As measured, LaF3 (P-3c1) has a refractive index of 1.592 (single crystal, at 1064 nm, 300 K). lanthanum trifluoride in P6_3/mmc was studied in r2SCAN, of the electrons alone, at long wavelengths, where its refractive index equals 1.662 and its birefringence equals 0.009.
ScAlO3 in P63/mmc was studied in r2SCAN, of the electrons alone, at long wavelengths, where its refractive index equals 1.939 and its birefringence equals 0.086.